Calculated properties

With EAM (force field), we obtain for the Fe-Pt-Pd-Ni compound FePtPdNi [Pmmm, No. 47] (at 8 gigapascals) an average volume per atom of 12 Å³/atom.